Simulation summary

At the transition-state theory on rev-vdW-DF2//r2SCAN+rVV10 (no better than guessing on published processes) level, the initial uptake of tetrakis(tert-butoxo)hafnium after the inhibitor bis(dimethylamino)dimethylsilane (100 Pa; a full layer wherever it stays) on pristine Cu(111) compared to a-SiO2 with a surface OH density of 4.1 per nm² (precursor pressure at the surface 10 Pa) (remark: this method missed its lab check on sticking probabilities; first steps on ideal surfaces, not a film's selectivity; one patch of a glass that a learned potential made; the slab has a lower form; this approach missed its lab check on selectivity; uptake on SiO2 may be too high) shows a lg of the substrate-to-substrate uptake rate ratio, Cu(111) divided by SiO2, T = 150 °C of 17.6. According to ωB97M-V//ωB97X-D3(BJ), the gas-phase dissociation GaEtCl2 → GaEtCl + Cl (remark: not checked against measurements) has a D_0 of 4.36 eV. According to CCSD(T)//ωB97X-D3(BJ), the gas-phase dissociation GaH2(NHtBu) → GaH2 + NHtBu (remark: not checked against measurements) has a D_0 of 3.84 eV. According to rev-vdW-DF2, Ir(cyclo[CH2CHCHCHCHCH])(EtCp) adsorbed on Ir(111) has a nearest-neighbour distance from adsorbate Ir to surface Ir of 2.56 Å, a nearest surface Ir distance from adsorbate C of 2.12 Å, a longest carbon-carbon bond length in the adsorbate of 1.53 Å and a longest iridium-carbon bond length in the adsorbate of 2.30 Å. At the RPA on r2SCAN's orbitals level, an extra Li atom in amorphous SrTiO3 (charge +1, mean over cells) (remark: not checked against measurements; a learned potential made the glass; from 1 of 2 cells) shows a change in the 10 Å migration barrier from the lowest site, relative to r2SCAN of 0.02 eV. At the DFT-r2SCAN level, an In atom (bonded to 5 O and 1 H; to 5 O without the defect; 1.83 Å from the defect) at interstitial H (charge -1; as H on metal; nearest metals Zn at 1.8 Å, In at 1.8 Å, Ga at 2.6 Å, Zn at 2.9 Å and Zn at 3.0 Å) in amorphous In-Ga-Zn oxide (In:Ga:Zn = 1:3:2) (remark: such values missed their lab check, which had only other elements; a learned potential made the glass; usually not the lowest form at this charge) shows a C_Q(¹¹⁵In) of 274 MHz and an electric-field-gradient (EFG) asymmetry η of 0.80. At the DFT (LDA) level, wurtzite ZnO alloyed with Li and Y at 16.7% and 16.7% of the cation sites, respectively (zero pressure, one Zn32Li8Y8O48 SQS) (remark: not checked against measurements) shows a cell length a of 3.289 Å and a c-axis lattice constant of 5.022 Å. According to RPBE, a 5-atom Zn cluster on W(110) (lowest form found, unreacted with the surface) (remark: the same calculation in r2SCAN+rVV10 missed its lab check) has an island binding energy per atom with respect to well-separated adatoms (> 0 if bound) of 0.13 eV, a dissociation energy for loss of one atom as an isolated adatom of 0.24 eV, a formation energy per atom with respect to bulk metal of -0.52 eV, an energy released per atom on forming the adsorbed cluster from free gas-phase atoms (positive if exothermic) of 1.26 eV and an E_3 + E_2 − EN (adsorbed clusters, N the total number of atoms) of 0.35 eV. At the ωB97M-V/C-PCM//B3LYP-D4 level, the aqueous reaction HF + H4O7Si4 (SMILES O[Si]12O[SiH]3O[SiH](O[SiH](O3)O1)O2) → H5FO7Si4 (SMILES O[SiH]1O[SiH]2O[SiH](O1)O[Si](O)(F)O2) (non-ionized species at 1 mol·L⁻¹ in pure water, solvent not modeled explicitly) (remark: checked against only a few measurements) shows a Gibbs free energy of reaction at 25 °C of -75.8 kJ mol⁻¹. At the DFT-PBEsol level, Nb (space group Im-3m) (in shear on (123) along [-1-11], other stresses relaxed) shows a true stress in shear at 1.4% strain of 0.47 GPa, a true stress in shear at 2.4% strain of 0.66 GPa, a true stress in shear at 3% strain of 0.70 GPa, a true stress in shear at 3.5% strain of 0.74 GPa, a true stress in shear at 7% strain of 2.19 GPa and a true stress in shear at 10.5% strain of 3.99 GPa. According to DD-PBE0 on HSE06 geometries, Se on O's site in alpha-quartz SiO2 (space group P3221) (charge +1, spin 1/2, about C1 symmetry, nucleus: O with 2 Si at 1.62 to 1.63 Å, 3.25 Å from the atom with the most spin) has an a_iso(¹⁷O) of -9.99 MHz, a ¹⁷O anisotropic HFCC A_aniso (A∥ = A_iso + 2A_aniso) of -2.42 MHz, a ¹⁷O NQCC of -5.37 MHz and an atomic spin population (Voronoi partitioning) of 0.021 electrons. According to DFT-r2SCAN, a freestanding 2.99 nm thick membrane with (111) surface orientation, made of Al (space group Fm-3m) (13 ML, T = 300 K, I ∥ [1-21]) (remark: not checked against measurements) has a ballistic conductance per unit width at E − EF = -0.2 eV of 46.8 G₀/nm, a ballistic conductance per unit width at E − EF = -0.1 eV of 44.2 G₀/nm, a ballistic conductance per unit width at E − EF = +0.1 eV of 45.5 G₀/nm and a ballistic conductance per unit width at E − EF = +0.2 eV of 47.6 G₀/nm. According to DFT-r2SCAN, the interfacial boron interstitial in coincidence-matched NiAl(110)/Ru(0001) (interstitial solute at its most stable position, 0.93 nm² of interface per solute, lattices rotated 30° and matched at 8:15 surface cells, imposed ruthenium strains -0.2% and -2.2%) (remark: not checked against measurements; an idealized interface, with no sites tried inside the Ru) has a segregation energy relative to an interstitial site in bulk NiAl (negative = favourable) of -3.16 eV. At the r2SCAN+rVV10 level, the band of the rock of CH3 bonded to N (mixed with the rock of CH3 bonded to C; the lower in wavenumber of 2 such; 5 modes per cell) at the reacting site after the step N-H* + Hf(NEtMe)4 → N-Hf(NEtMe)3* + HNEtMe on β-Si3N4(0001) with 6.0 NH2 and 6.0 NH per nm² (1.5 nm² cell) (remark: such values missed their lab check in r2SCAN+rVV10; the product may have lower forms) shows a harmonic wavenumber of the lowest mode in the band of 1095 cm⁻¹ and a maximum harmonic wavenumber among the band's modes of 1130 cm⁻¹. At the RPBE//rev-vdW-DF2 level, NH2NH adsorbed on Ru(0001) precovered with 1.3 (EtCp) per nm² (1.59 nm² cell) (remark: the same calculation in rev-vdW-DF2 missed its lab check on clean surfaces; the clean surface's cell may differ in width) shows a ΔΔE_ads vs. clean surface (positive = weaker binding) of 0.22 eV. At the RPBE level, the point defect Re_Ta in body-centered cubic Ta (remark: the same calculation in PBEsol missed its lab check) shows a triply degenerate eigenvalue of the elastic dipole tensor (> 0 for dilatation of the crystal) of -5.2 eV. At the LAK on r2SCAN geometries level, an O atom (bonded to 1 In, 1 Ga and 1 Zn; 2.86 Å from the defect) at an O vacancy holding one H (charge +1; as H on metal; the missing O was bonded to 1 In, 1 Ga and 2 Zn; nearest metals Zn at 2.0 Å, Zn at 2.0 Å, In at 2.5 Å, Ga at 2.9 Å and Ga at 3.2 Å) in a-In–Ga–Zn–O with cation ratio In:Ga:Zn = 3:1:2 (remark: such values missed their lab check; a learned potential made the glass) shows a ¹⁷O quadrupole coupling constant (C_Q) of 5.02 MHz. According to PBE0-D3(BJ)//ωB97X-D3(BJ), gaseous WO(NH2) (name: amidooxotungsten) (remark: not checked against measurements) has a vertical ionisation energy (VIE) of 8.32 eV and an E(neutral) − E(anion) with both at the neutral equilibrium geometry of 1.04 eV. At the r2SCAN+rVV10 level, a free-standing (112) film of 8 cation layers cut from tetragonal (P42/nmc) HfO2 (indexed on a 3.6 × 3.6 × 5.2 Å cell, with 1 HF taken up on each face per 36 Å² cell) (remark: not checked against measurements; it may have no barrier to the lower form; only metastable) shows a surface formation energy (mean of both faces, relative to the crystal and free HF at 0 K) of 0.69 J/m^2, a relative energy ΔE taking the bulk m-phase (P21/c) and isolated HF at 0 K as zero of 324.6 meV per cation, a total-energy change on adsorption per HF added to the pristine slab (negative if stabilizing) of -3.163 eV and a relative energy (vs. this slab's lowest-energy structure found) of 48 meV per cation. According to r2SCAN+rVV10//rev-vdW-DF2, the reaction Al(N(CH3)2)(Cp)* → Al(Cp)* + N(CH3)2* on Al-terminated γ-TiAl(110) (remark: this method puts whole depositions too far uphill; the slab's lower magnetic state isn't used) has a reaction energy at infinite separation of the adsorbed species of 0.25 eV. At the r2SCAN-D4/SMD//B3LYP-D4 with 12 explicit outer waters level, the complexation of aqueous [WO2(C2H4O2)(OH)2(H2O)] by C2H4O2 to form [WO2(C2H4O2)2(OH)2] with loss of H2O (ligand, in any protonation state: acetate) (remark: not checked against measurements, and ωB97M-V/SMD's mean absolute error on binding constants is 1.8 log units) shows a decadic logarithm of Keq at 25 °C of -2.3. According to DFT-r2SCAN, the (Va_O + N_O) complex in InGaZnO4 (space group P2/m) (Ga and Zn ordered in rows, charge +1, Cs symmetry, atom: the defect's N, with 2 Ga and 2 Zn as neighbours) has a highest single-atom vibrational wavenumber with all other atoms frozen of 762 cm⁻¹, a second-highest vibrational wavenumber from the single-atom partial Hessian (all other atoms frozen) of 517 cm⁻¹ and an Einstein wavenumber along the softest principal axis (all other atoms fixed) of 511 cm⁻¹. At the r2SCAN+rVV10 level, Gd-doped monoclinic ZrO2 (P21/c) with Gd on 6.25% of cation sites and charge-compensating vacancies on 1.56% of O sites (Zr30Gd2O63 SQS supercell, one configuration, matched to the polar phase's (001) plane at 0% biaxial strain, own lowest-energy orientation) shows a ρ of 5.964 g/cm3 and an ω_eff of the polar phonons of 346 cm⁻¹. At the DFT-r2SCAN level, a Zn atom (bonded to 4 O; 2.53 Å from the defect) at interstitial H (charge -1; as a hydroxyl; nearest metals Zn at 2.4 Å, Zn at 2.5 Å, Zn at 2.6 Å, Zn at 2.6 Å and Zn at 2.7 Å) in amorphous In-Zn mixed oxide with a molar In-to-Zn ratio of 1:3 (remark: not checked against measurements; a learned potential made the glass; it may ionize in a larger cell; metals trap two of the electrons, and in HSE06 such forms are almost never as stable as charge +1; without the cell's charged background, about 0.2 eV higher per unit of positive charge; with the core hole its sign may differ) shows a Zn 1s binding energy shift in the initial-state approximation, relative to the Zn mean in the pristine film of 0.05 eV and a Zn 1s binding energy shift without final-state effects, relative to the same atom in the absence of the defect of -0.09 eV.